First-principles data

Br_S (site 4 of 4) in RbIn₅S₈ in C2/m (1 in 16) was studied in SCAN+rVV10, where its calculated widest gap in the density of states around E_F equals 1.719 eV and its calculated E_LUMO − E_HOMO equals 0.000 eV.
NaSnF₂Br in P2₁/m was studied in TASK, where its calculated VBM–CBM gap equals 4.83 eV.
A (100)-oriented surface of Hf₂ZrCN₂ in Immm (9.7 Å film) was studied in HSE06 hybrid DFT, where its DOS near E_F (about ±0.2 eV) equals 0.284 states/eV per atom.
Mg₂NbPd₃ in P4/mmm was studied in optB86b-vdW, where its DOS near E_F (about ±0.2 eV) equals 0.409 states/eV per atom.
Within HSE06 hybrid DFT, a (100)-oriented surface of SrMg₂Zn₂ in I4/mmm (13.3 Å film) is found to have a DOS near E_F (about ±0.2 eV) of 0.544 states/eV per atom.
Within DFT (PBEsol), a neutral As-on-In antisite (site 3 of 6) in In6AlAs6Sb in R3m (42-atom cell, from the pure elements) (remark: doubtful: it relaxed to a cell whose proportions differ from the given one's by over 8%) is found to have a formation energy E_f of 1.02 eV.
Within HSE06 hybrid DFT, Si_As (site 2 of 5) in In₂Al₈As₅Sb₅ in P1 (1 in 10) is found to have a calculated widest gap in the density of states around E_F of 0.960 eV and a calculated E_LUMO − E_HOMO of 0.000 eV.
Zr_Nb (7-fold site) in Nb₃B₄ in C2/m (1 in 15) was studied in HSE06 hybrid DFT, where its DOS near E_F (about ±0.4 eV) equals 0.238 states/eV per atom.